Relaxed structures from a DFT study of these cases:
- an As vacancy with added H near the interface of Al2O3 on In-terminated InAs(001)
- an As vacancy near the interface of Al2O3 on In-terminated InAs(001)

They can include metastable forms and reference structures, such as a clean host or a free molecule. Learned potentials proposed many of the starting structures, and made any amorphous part.

A periodic cell (Al62As39H3In48O104, charge +1, net moment 1 μB), relaxed in r2SCAN:
256
Lattice="12.2171 0 0 0 12.2171 0 -0.1269 -0.2775 28.9809" pbc="T T T"
In 3.291 5.447 0.003
O 8.163 8.009 0.027
In 2.666 0.209 0.339
In 11.886 9.207 0.427
In 6.295 8.749 0.5
In 6.189 2.966 0.573
In 8.975 6.122 0.604
In 9.074 12.013 0.649
As 1.361 4.232 1.413
As 4.419 7.348 1.639
As 4.41 1.521 1.85
As 1.435 10.629 1.791
As 10.723 1.405 1.901
As 10.658 7.525 2.02
As 7.39 10.614 1.999
As 7.53 4.578 2.117
In 0.101 5.905 3.201
In 3.006 9.021 3.206
In 2.865 3.076 3.3
In 5.908 -0.014 3.443
In 9.184 3.009 3.396
In 9.072 9.097 3.41
In 0.014 12.134 3.448
In 5.9 6.078 3.467
As 1.507 7.515 4.803
As 1.495 1.497 4.927
As 7.57 1.482 4.872
As 4.4 4.507 4.929
As 10.727 4.544 4.874
As 7.517 7.599 4.911
As 4.441 10.561 4.871
As 10.628 10.624 4.913
In 9.084 -0.053 6.412
In 6.028 3.009 6.393
In 12.167 3.002 6.438
In 9.116 6.072 6.357
In 12.171 9.039 6.358
In 6.041 9.134 6.437
In 2.995 12.145 6.421
In 2.983 6.094 6.47
As 4.532 1.464 7.946
As 10.612 1.483 7.929
As 7.539 4.592 7.893
As 10.605 7.591 7.944
As 1.479 10.578 7.906
As 1.449 4.551 7.967
As 4.571 7.583 7.979
As 7.554 10.668 7.967
In 12.159 -0.091 9.382
In 3.017 3.041 9.446
In 9.068 3.066 9.374
In 6.043 -0.037 9.52
In 12.132 6.07 9.478
In 9.072 9.13 9.487
In 3.082 9.151 9.467
In 6.072 6.069 9.557
As 1.488 1.441 10.901
As 1.547 7.576 10.899
As 7.569 1.591 10.96
As 10.551 4.544 10.976
As 10.655 10.666 10.972
As 4.523 4.497 11.061
As 7.567 7.646 11.097
As 4.524 10.692 11.086
In 12.022 2.845 12.325
In 9.231 0.165 12.391
In 0.139 9.199 12.383
In 2.915 6.018 12.532
In 2.977 0.043 12.575
In 6.03 2.95 12.614
In 9.202 6.179 12.579
In 6.062 9.199 12.682
H 10.642 1.528 12.902
As 10.998 7.581 13.85
As 1.381 4.277 13.981
As 7.468 4.683 14.023
As 1.242 10.934 14.031
As 7.705 10.933 14.019
As 4.322 7.649 14.084
As 4.559 1.418 14.241
H 8.091 7.837 15.088
In 9.284 9.147 15.099
In -0.004 5.898 15.469
In 2.866 9.522 15.457
In 3.214 3.23 15.561
In 5.804 6.037 15.663
In 6.068 12.054 15.81
In 8.514 3.405 15.98
In 11.796 11.805 16.141
O 7.313 1.673 16.321
O 11.046 9.75 16.271
O 4.723 10.118 16.267
O 4.055 4.968 16.445
O 10.549 5.224 16.411
O 6.495 7.657 16.824
O 1.423 6.564 16.949
O 1.54 -0.084 17.208
Al 5.109 8.679 17.246
O 8.498 9.929 17.347
O 2.532 2.559 17.428
O 7.94 4.983 17.428
O 1.766 9.45 17.422
Al 9.454 5.94 17.506
Al 3.062 5.954 17.571
O 3.928 7.481 17.642
O 9.427 7.689 17.574
O 11.71 1.332 17.737
O 9.475 2.944 17.759
Al 7.741 8.386 17.841
Al 10.525 9.141 17.824
O 6.132 0.039 18.044
Al 7.346 1.351 18.045
Al 1.212 1.461 17.982
Al 1.18 7.937 18.053
Al 1.992 10.926 18.377
O 6.035 9.496 18.539
O 8.797 0.575 18.631
Al 8.78 11.072 18.652
O 11.809 8.296 18.786
O 10.518 10.665 18.796
Al 10.502 1.981 18.856
Al 8.451 3.884 18.873
O 3.577 11.068 18.945
O 7.002 2.804 18.992
O 2.592 4.843 18.984
Al 5.259 11.064 18.987
Al 2.948 3.107 19.092
O 9.506 5.497 19.295
O 7.53 7.563 19.445
O 5.51 5.047 19.466
O 2.027 7.345 19.461
O 1.702 1.946 19.679
O 11.729 3.303 19.697
O 0.894 11.396 19.818
Al 6.208 6.471 20.017
O 8.109 10.14 19.98
O 4.317 2.568 20.11
Al 5.852 3.502 20.14
Al 11.321 11.414 20.148
O 12.118 5.962 20.201
O 9.385 3.156 20.277
Al 10.809 4.681 20.349
Al 6.588 9.095 20.325
O 10.784 0.878 20.377
Al 1.7 5.653 20.376
Al 3.418 7.82 20.434
O 5.167 7.844 20.356
Al 11.585 7.663 20.488
Al 8.895 6.581 20.733
O 5.617 10.65 20.768
O 9.853 8.06 20.854
Al 0.591 2.679 21.001
O 2.958 9.331 21.215
Al 1.662 -0.147 21.332
O 7.333 6.047 21.328
O 3.018 6.4 21.429
Al 9.993 2.055 21.516
O 1.489 4.176 21.517
Al 8.979 9.67 21.469
O 10.64 10.468 21.5
O 3.409 -0.045 21.556
Al 4.262 1.543 21.637
O 5.988 0.987 21.7
O 6.698 3.521 21.691
O 10.01 5.494 21.741
O 0.271 8.155 21.884
Al 4.118 10.506 21.917
O 7.371 8.758 21.998
O 1.031 1.279 22.079
Al 6.646 11.65 22.335
O 11.352 2.777 22.364
Al 1.625 9.247 22.432
O 0.866 10.869 22.371
O 8.344 11.112 22.425
O 8.768 1.623 22.645
Al 7.033 2.095 22.703
Al 7.004 5.115 22.784
O 3.845 2.591 22.928
Al 3.937 6.359 22.913
O 5.192 5.113 22.99
O 4.788 7.854 23.129
Al 11.46 10.765 23.057
O 5.373 10.825 23.177
Al 1.33 4.566 23.284
O -0.037 5.623 23.425
Al 6.485 8.123 23.441
O 10.887 0.202 23.494
Al 0.036 1.579 23.55
O 8.459 4.401 23.535
Al 10.262 5.226 23.531
O 3.025 10.339 23.564
Al 8.986 0.073 23.672
Al -0.045 7.474 23.733
O 1.749 8.184 23.804
O 7.124 0.441 23.897
Al 4.738 3.672 23.914
O 2.721 5.513 23.994
O 7.139 6.575 24.041
O 11.526 9.367 24.101
O 6.317 2.804 24.224
O 0.976 3.11 24.223
O 10.321 6.891 24.219
Al 4.257 11.271 24.429
Al 2.678 9.14 25.005
O 6.543 9.063 25.007
O 4.484 0.646 25.059
Al 8.35 3.619 25.121
O 8.997 11.216 25.126
O 0.751 0.844 25.171
O 10.108 4.136 25.221
Al 6.465 1.231 25.395
O 4.469 4.521 25.529
O 0.241 7.512 25.633
Al 7.472 10.458 25.616
Al 3.308 5.905 25.668
O 3.565 7.697 25.715
Al 1.307 2.447 25.828
Al 7.277 6.369 25.823
Al 11.984 9.304 25.84
O 4.194 10.124 25.773
O 8.172 1.987 25.872
O 1.453 10.114 25.947
Al 10.439 6.967 25.966
O 7.242 4.586 26.167
Al 5.172 8.407 26.214
O 6.418 11.727 26.298
O 11.431 10.937 26.394
Al 0.73 11.759 26.386
O 8.737 7.033 26.522
Al 4.066 1.376 26.618
O 5.622 2.223 26.745
O 2.781 2.44 26.657
O 5.854 6.872 26.661
Al 5.63 4.029 26.761
Al 10.913 4.044 26.778
O 10.588 8.563 26.785
Al 9.766 10.898 26.88
O 0.181 3.127 26.967
O 2.229 5.675 27.049
O 11.351 5.742 27.017
Al 0.704 6.633 27.132
O 8.228 9.894 27.068
Al 5.05 10.958 27.129
Al 8.753 1.751 27.554
O 3.98 -0.033 27.732
O 9.533 0.197 27.706
Al 8.998 8.482 27.721
O 10.05 2.91 27.838
O 5.396 9.38 27.768
O 0.976 0.384 27.955
H 9.143 5.022 28.13
O 5.009 4.252 28.396
O 0.847 7.766 28.392
O 10.022 9.968 28.73
O 7.603 1.534 28.848
In 11.908 2.04 28.751

A periodic cell (Al62As39H3In48O104, charge +1, net moment 1 μB), relaxed in r2SCAN:
256
Lattice="12.2171 0 0 0 12.2171 0 -0.1269 -0.2775 28.9809" pbc="T T T"
In 3.296 5.426 0.012
O 10.121 10.035 0.02
In 2.701 0.168 0.322
In 11.933 9.028 0.438
In 8.945 6.117 0.527
In 6.306 8.729 0.498
In 6.174 2.955 0.578
In 9.191 11.86 0.612
As 1.382 4.184 1.428
As 4.433 7.313 1.627
As 1.447 10.566 1.753
As 10.723 1.331 1.895
As 4.407 1.488 1.853
As 10.639 7.403 2.031
As 7.392 10.597 1.98
As 7.544 4.56 2.094
In 0.081 5.806 3.201
In 2.992 8.962 3.175
In 9.163 2.936 3.345
In 2.86 3.017 3.307
In 9.059 9.031 3.35
In 0.019 12.055 3.413
In 5.886 12.148 3.42
In 5.902 6.037 3.45
As 7.552 1.419 4.842
As 1.493 7.446 4.777
As 4.428 10.491 4.849
As 1.475 1.428 4.909
As 10.705 4.442 4.859
As 4.397 4.462 4.918
As 7.508 7.553 4.901
As 10.612 10.552 4.872
In 9.086 5.975 6.304
In 12.156 8.977 6.309
In 6.021 2.948 6.355
In 12.149 2.924 6.42
In 6.017 9.072 6.422
In 2.961 12.061 6.378
In 9.044 12.07 6.363
In 2.95 6.024 6.452
As 4.502 1.392 7.88
As 10.569 1.398 7.884
As 7.548 4.486 7.879
As 10.581 7.508 7.867
As 1.425 10.535 7.886
As 1.416 4.469 7.965
As 4.529 7.525 7.957
As 7.529 10.601 7.969
In 2.997 2.927 9.403
In 9.062 2.938 9.373
In 12.065 6.004 9.43
In 9.061 9.009 9.425
In 3.028 9.104 9.424
In 12.086 12.078 9.356
In 5.983 -0.079 9.478
In 6.044 5.976 9.473
As 1.475 7.524 10.835
As 1.439 1.35 10.913
As 10.632 10.559 10.943
As 7.485 1.551 10.985
As 4.511 4.404 10.978
As 10.476 4.49 10.988
As 7.559 7.505 11.015
As 4.467 10.646 11.041
In 0.142 3.19 12.189
In 8.773 11.89 12.196
In 2.962 6.009 12.376
In 0.069 9.063 12.404
In 5.997 9.04 12.507
In 2.92 -0.056 12.606
In 5.976 2.979 12.675
In 9.028 6.018 12.656
As 10.854 7.482 13.843
As 4.327 7.577 13.925
As 1.466 4.471 14.009
As 7.516 10.625 14.03
As 1.307 10.683 14.063
As 4.448 1.399 14.206
As 7.415 4.57 14.244
H 9.942 1.874 14.276
In 9.301 9.108 15.196
In 8.746 2.577 15.343
In -0.016 5.991 15.545
In 3.203 3.273 15.559
In 5.663 6.053 15.635
H 8.276 7.691 15.622
In 2.869 9.207 15.581
In 5.842 11.903 15.745
O 7.187 1.324 16.001
In 11.826 11.735 15.966
O 4.721 10.104 16.127
O 11.087 9.73 16.306
O 3.981 5.022 16.512
O 10.884 5.102 16.741
O 6.401 7.576 16.884
O 1.38 6.716 17.001
O 3.794 7.692 17.121
Al 5.166 8.774 17.215
O 1.256 0.049 17.284
O 8.339 9.788 17.266
O 2.398 2.609 17.357
O 8.95 2.638 17.391
O 1.773 9.61 17.534
Al 3.027 6.112 17.619
O 9.731 7.682 17.633
Al 7.954 8.054 17.596
Al 7.267 1.341 17.773
O 11.478 1.709 17.765
O 8.143 5.303 17.803
Al 9.787 5.911 17.753
O 6.007 0.072 17.943
Al 10.735 9.132 17.907
Al 0.958 1.651 17.952
Al 1.318 8.06 18.161
O 8.666 0.437 18.434
Al 1.886 11.126 18.448
Al 8.69 10.932 18.536
Al 8.223 3.749 18.555
O 5.73 9.622 18.607
Al 9.996 1.719 18.698
O 6.729 2.771 18.731
O 10.454 10.65 18.8
Al 2.943 3.125 18.985
O 2.61 4.859 18.968
O 12.004 8.433 18.966
Al 5.127 11.228 19.024
O 3.454 11.453 18.981
O 2.451 7.329 19.298
O 7.552 7.688 19.312
O 5.516 5.113 19.438
O 10.014 5.835 19.494
O 1.601 2.115 19.61
O 9.215 3.004 19.838
Al 6.374 6.49 19.916
O 0.798 11.498 19.921
O 8.058 10.196 19.958
O 4.24 2.625 20.097
Al 5.806 3.526 20.054
Al 6.581 9.143 20.205
Al 11.206 11.487 20.172
O 10.627 0.914 20.299
Al 1.948 5.673 20.444
O 0.24 6.167 20.354
O 5.269 7.816 20.357
O 11.556 3.371 20.461
Al 11.146 5.018 20.545
Al 11.647 7.803 20.613
Al 3.563 7.903 20.553
O 5.57 10.768 20.784
Al 9.08 6.585 20.855
O 9.899 8.137 20.966
Al 0.834 2.778 21.055
O 2.979 9.407 21.248
O 7.471 6.066 21.258
Al 10.104 2.375 21.356
Al 8.935 9.719 21.446
Al 1.55 -0.082 21.452
O 3.095 6.504 21.511
O 10.619 10.511 21.54
O 3.306 0.071 21.649
O 6.709 3.576 21.579
O 1.719 4.212 21.586
O 5.933 1.077 21.662
Al 4.234 1.633 21.655
O 10.137 5.512 21.887
O 7.364 8.796 21.942
Al 4.101 10.635 21.942
O 0.315 8.263 22.001
O 0.843 1.384 22.119
O 8.779 1.668 22.341
O 8.287 11.16 22.349
Al 6.608 11.731 22.254
Al 1.678 9.325 22.542
O 0.854 10.918 22.503
Al 7.084 2.169 22.609
Al 7.095 5.14 22.73
O 3.834 2.697 22.943
O 11.006 2.959 22.913
O 5.288 5.163 22.996
Al 4.043 6.405 22.971
Al 11.426 10.751 23.121
O 4.835 7.918 23.161
O 5.376 10.929 23.189
Al 8.992 0.198 23.447
Al 1.512 4.568 23.368
O 0.142 5.605 23.428
Al 6.548 8.151 23.395
O 10.863 0.209 23.51
O 8.479 4.335 23.521
Al 10.458 4.961 23.602
O 3.033 10.381 23.611
Al 12.083 1.688 23.658
O 7.17 0.58 23.792
Al 0.03 7.422 23.816
Al 4.799 3.729 23.921
O 1.805 8.217 23.875
O 2.854 5.565 24.046
O 7.241 6.615 23.982
O 6.353 2.851 24.186
O 11.497 9.358 24.199
O 1.083 3.13 24.284
O 10.481 6.727 24.311
Al 4.274 11.315 24.46
O 8.953 11.338 24.947
O 6.59 9.077 24.976
O 4.504 0.694 25.066
Al 8.358 3.624 25.124
Al 2.701 9.168 25.087
O 0.655 0.886 25.24
Al 6.503 1.283 25.336
O 10.096 4.126 25.333
Al 7.508 10.469 25.535
O 4.522 4.518 25.553
Al 3.418 5.941 25.727
O 0.368 7.506 25.707
Al 7.352 6.406 25.775
O 3.598 7.74 25.79
O 4.231 10.155 25.794
O 8.19 2.006 25.9
Al 1.329 2.45 25.886
Al 12.01 9.265 25.916
Al 10.484 6.907 26.044
O 1.461 10.136 26.025
O 7.284 4.625 26.161
Al 5.234 8.429 26.187
O 6.47 11.737 26.225
O 11.41 10.911 26.424
Al 0.706 11.77 26.418
O 8.777 7.124 26.499
Al 9.73 11.181 26.543
Al 4.119 1.397 26.643
O 5.878 6.862 26.568
O 5.668 2.248 26.728
O 2.781 2.387 26.756
Al 5.691 4.052 26.774
Al 10.916 4.026 26.87
O 8.454 9.971 26.93
O 0.188 3.11 27.025
O 10.768 8.437 26.991
O 2.304 5.629 27.059
O 11.414 5.704 27.085
Al 5.135 10.979 27.123
Al 0.775 6.581 27.183
Al 8.743 1.786 27.602
O 9.556 0.228 27.695
O 5.535 9.398 27.728
O 4.069 -0.026 27.755
Al 9.11 8.578 27.775
O 10.061 2.91 27.948
O 0.974 0.35 27.998
H 9.086 5.029 28.04
O 5.04 4.259 28.405
O 0.992 7.562 28.56
In 11.938 2.022 28.803
O 7.576 1.537 28.853
O 8.025 7.734 28.942

A periodic cell (Al62As39H3In48O104, charge +2), relaxed in r2SCAN:
256
Lattice="12.2171 0 0 0 12.2171 0 -0.1269 -0.2775 28.9809" pbc="T T T"
In 3.274 5.425 0.011
In 2.671 0.173 0.322
In 8.961 6.119 0.518
In 6.305 8.712 0.485
In 11.93 9.052 0.455
In 6.163 2.947 0.573
In 9.176 11.866 0.595
As 1.387 4.166 1.429
As 4.449 7.291 1.625
As 4.414 1.467 1.848
As 1.466 10.557 1.76
As 10.729 1.312 1.888
As 10.659 7.394 2.027
As 7.405 10.577 1.971
As 7.566 4.542 2.072
In 0.111 5.799 3.191
In 3.031 8.951 3.164
In 9.187 2.929 3.331
In 2.887 3.011 3.3
In 9.08 9.024 3.34
In 5.936 6.017 3.439
In 0.04 12.048 3.408
In 5.915 12.139 3.407
As 7.596 1.396 4.829
As 10.747 4.421 4.842
As 1.546 7.423 4.763
As 4.477 10.465 4.837
As 1.516 1.405 4.897
As 4.446 4.435 4.914
As 7.555 7.525 4.892
As 10.652 10.528 4.865
In 6.077 2.92 6.345
In 9.146 5.957 6.29
In -0.001 8.954 6.281
In 9.096 12.054 6.348
In -0.023 2.902 6.396
In 3.008 6.006 6.438
In 6.069 9.045 6.405
In 3.016 12.039 6.351
As 10.684 7.461 7.849
As 4.576 1.336 7.866
As 10.63 1.377 7.876
As 1.492 4.419 7.94
As 7.614 4.459 7.862
As 1.491 10.508 7.867
As 4.595 7.497 7.952
As 7.6 10.562 7.95
In 12.169 12.061 9.323
In 3.078 2.88 9.369
In 9.133 2.926 9.36
In 12.164 5.948 9.412
In 9.159 8.97 9.37
In 3.1 9.092 9.4
In 6.115 5.938 9.457
In 6.066 12.09 9.464
As 1.609 7.453 10.817
As 1.512 1.325 10.914
As 10.713 10.538 10.9
As 7.559 1.526 10.963
As 4.591 4.337 10.952
As 10.571 4.454 10.991
As 7.688 7.454 10.959
As 4.561 10.589 11.05
In 0.258 3.188 12.195
In 8.866 11.875 12.151
In 0.075 8.934 12.28
In 3.123 5.98 12.385
In 6.143 8.963 12.464
In 3.105 0.02 12.56
In 9.114 5.978 12.647
In 6.058 2.941 12.667
As 10.885 7.498 13.848
As 4.905 7.124 13.91
As 1.631 10.411 13.86
As 1.548 4.507 14.027
As 7.566 10.651 13.972
As 7.58 4.439 14.236
As 4.526 1.43 14.266
H 10.132 1.607 14.484
In 3.374 8.835 15.045
In 9.213 9.037 15.166
In 8.901 2.474 15.375
H 8.159 7.623 15.392
In -0.017 5.978 15.529
In 3.291 3.35 15.599
In 5.931 11.884 15.737
O 7.258 1.305 16.023
O 4.81 10.07 16.044
In 0.454 10.869 16.058
In 6.194 5.703 16.181
O 11.019 9.682 16.321
O 4.129 5.05 16.63
O 10.728 5.225 16.644
O 1.365 6.72 16.977
O 6.421 7.627 16.992
O 3.715 7.785 17.081
Al 5.129 8.795 17.226
O 2.386 2.663 17.349
O 8.331 9.909 17.271
O 1.251 0.089 17.358
O 8.948 2.709 17.429
O 7.92 5.276 17.6
Al 9.579 5.98 17.626
Al 3.029 6.162 17.608
O 9.529 7.748 17.643
O 1.512 9.744 17.608
Al 7.263 1.384 17.791
O 11.458 1.873 17.809
Al 7.82 8.297 17.829
Al 0.916 1.726 17.927
Al 10.625 9.146 17.939
O 6.016 0.093 17.954
Al 1.244 8.093 18.108
O 8.655 0.514 18.494
Al 8.198 3.803 18.583
O 5.801 9.63 18.594
Al 8.686 11.021 18.575
Al 1.862 11.189 18.592
Al 9.995 1.791 18.736
O 6.695 2.823 18.718
O 10.438 10.679 18.835
O 11.894 8.368 18.916
Al 2.904 3.183 18.987
O 2.571 4.922 18.967
Al 5.157 11.236 19.028
O 3.479 11.374 18.987
O 2.375 7.407 19.273
O 5.51 5.149 19.415
O 9.719 5.705 19.377
O 7.521 7.658 19.462
O 1.568 2.162 19.598
O 9.147 3.035 19.884
O 8.037 10.175 19.943
Al 6.25 6.53 20.042
O 0.772 11.554 20.007
O 4.202 2.667 20.094
Al 5.769 3.553 20.056
Al 11.175 11.522 20.217
O 10.593 0.945 20.334
O 0.097 6.145 20.269
O 5.168 7.887 20.349
Al 6.519 9.189 20.3
Al 10.972 5.01 20.434
Al 1.834 5.7 20.431
O 11.486 3.391 20.461
Al 11.592 7.802 20.598
Al 3.454 7.954 20.561
Al 8.934 6.633 20.789
O 5.541 10.777 20.793
O 9.847 8.143 20.909
Al 0.774 2.812 21.034
O 2.905 9.466 21.247
O 7.362 6.108 21.344
Al 10.047 2.402 21.388
Al 1.502 -0.032 21.546
O 3 6.537 21.494
Al 8.906 9.74 21.458
O 6.655 3.604 21.582
O 1.656 4.244 21.568
O 10.583 10.522 21.569
O 3.263 0.103 21.651
O 5.882 1.102 21.664
Al 4.185 1.67 21.656
O 10.036 5.556 21.808
O 0.292 8.277 21.955
O 7.325 8.828 21.983
Al 4.049 10.663 21.958
O 0.786 1.445 22.14
O 8.245 11.204 22.319
Al 6.566 11.773 22.284
O 8.723 1.697 22.362
Al 1.615 9.358 22.546
Al 7.03 2.202 22.615
O 0.8 10.957 22.567
Al 7.021 5.156 22.79
O 3.759 2.722 22.942
O 10.938 3.012 22.924
O 5.202 5.184 22.985
Al 3.955 6.433 22.963
O 4.783 7.936 23.113
Al 11.367 10.784 23.163
O 5.337 10.945 23.193
Al 1.44 4.593 23.352
O 0.078 5.64 23.368
Al 6.486 8.157 23.424
Al 8.939 0.223 23.457
O 10.806 0.25 23.524
O 8.434 4.36 23.53
Al 10.396 4.992 23.549
O 3.001 10.406 23.612
Al 12.022 1.744 23.678
O 7.119 0.599 23.797
Al -0.021 7.439 23.803
Al 4.725 3.751 23.923
O 1.772 8.233 23.854
O 2.784 5.577 24.043
O 7.15 6.619 24.033
O 6.284 2.876 24.175
O 11.463 9.349 24.18
O 1.009 3.174 24.294
O 10.427 6.743 24.285
Al 4.245 11.326 24.477
O 8.903 11.325 24.932
O 6.529 9.085 24.995
O 4.464 0.713 25.062
Al 8.342 3.654 25.143
Al 2.669 9.177 25.079
O 0.615 0.917 25.236
Al 6.456 1.307 25.338
O 10.065 4.159 25.337
O 4.483 4.552 25.555
Al 7.46 10.471 25.552
Al 3.354 5.948 25.722
O 0.341 7.505 25.681
Al 7.3 6.42 25.823
O 3.577 7.741 25.763
O 4.187 10.165 25.809
O 8.152 2.023 25.887
Al 1.287 2.48 25.888
Al 11.982 9.267 25.903
Al 10.44 6.909 26.023
O 1.426 10.144 26.008
O 7.242 4.636 26.173
Al 5.19 8.441 26.226
O 6.425 11.749 26.223
O 11.377 10.926 26.371
Al 0.674 11.784 26.402
O 8.743 7.133 26.501
Al 9.698 11.178 26.529
Al 4.075 1.417 26.639
O 5.628 2.263 26.724
O 2.75 2.426 26.735
O 5.854 6.894 26.651
Al 5.647 4.064 26.778
Al 10.878 4.048 26.878
O 10.733 8.448 26.95
O 8.417 9.98 26.938
O 0.153 3.132 27.036
O 2.261 5.642 27.064
O 11.378 5.727 27.083
Al 5.095 11 27.136
Al 0.736 6.601 27.175
Al 8.716 1.786 27.588
O 4.025 -0.001 27.748
O 9.54 0.234 27.672
Al 9.101 8.588 27.771
O 5.493 9.425 27.751
O 10.025 2.914 27.943
O 0.949 0.354 27.985
H 9.074 5.045 28.017
O 5.012 4.254 28.412
O 0.971 7.615 28.523
O 7.549 1.513 28.835
In 11.907 2.02 28.794
O 8.041 7.742 28.955
O 10.003 9.774 28.972
